{"formula": "lanthanum manganese aluminum oxide (LaMnAlO4)", "sg": "Pca21", "xc": "r2SCAN+U", "net magnetization [μ_B/atom]": 0.00}
{"formula": "calcium ruthenium arsenide (CaRu2As2)", "sg": "I4/mmm", "xc": "r2SCAN", "ρ [g/cm3]": 7.19, "ΔE vs. competing phases [meV/atom]": -85, "crystal binding energy relative to isolated atoms [eV/atom]": 4.82, "total DOS at the Fermi energy [per eV per atom]": 0.27}
{"formula": "YW4B", "sg": "Cmcm", "xc": "r2SCAN", "ΔEf [eV/atom]": 0.01}
{"formula": "Mn2ZnSiS5", "sg": "Pmn21", "xc": "r2SCAN+rVV10", "net magnetization [μ_B/atom]": 0.00}
{"formula": "titanium tantalum niobium sulfide (TiTa2Nb2S8)", "sg": "P-6m2", "xc": "r2SCAN", "ΔEf [eV/atom]": -1.40}
{"formula": "RbBC7", "sg": "P-6m2", "xc": "r2SCAN+rVV10", "net magnetization [μ_B/atom]": 0.00}
{"formula": "CoSi2P3", "sg": "Imm2", "xc": "PBEsol", "B0 [GPa]": 116}
{"formula": "Ga2SiTe5", "sg": "I-42d", "xc": "r2SCAN+rVV10", "theoretical lowest direct bandgap [eV]": 0.68}
{"formula": "Ru7Si8", "sg": "P1", "xc": "r2SCAN", "ΔEf [eV/atom]": -0.58}
{"formula": "calcium manganese iron oxide (CaMnFe4O8)", "sg": "F-43m", "xc": "r2SCAN+U", "B0 [GPa]": 163}
{"formula": "Mg2SbSe3Br", "sg": "P-3m1", "xc": "r2SCAN+rVV10", "atomic volume [Å3/atom]": 29.6}
{"formula": "WNiSiO6", "sg": "Cc", "xc": "r2SCAN+U", "atomic volume [Å3/atom]": 11.0}
{"formula": "Fe6SiP2", "sg": "P-6", "xc": "r2SCAN", "highest magnetic moment on any atom [μB]": 2.43, "saturation magnetisation μ_0M_s [T]": 1.34, "magnitude of the spin polarisation of the Fermi-level density of states [%]": 45, "energy by which FM order is favored over the best competing order [meV per magnetic atom]": 14}
{"formula": "La2V5Sb3", "sg": "Amm2", "xc": "r2SCAN+rVV10", "ρ [g/cm3]": 6.47, "ΔE vs. competing phases [meV/atom]": 47, "crystal binding energy relative to isolated atoms [eV/atom]": 4.83, "total DOS at the Fermi energy [per eV per atom]": 0.44}
{"formula": "lithium iron oxide (Li2FeO3)", "sg": "C2/m", "xc": "r2SCANh", "ΔEf [eV/atom]": -1.90}
{"formula": "AuGeP", "sg": "Cc", "xc": "r2SCAN+rVV10", "modulus of elasticity in shear [GPa]": 49, "modulus of elasticity [GPa]": 126}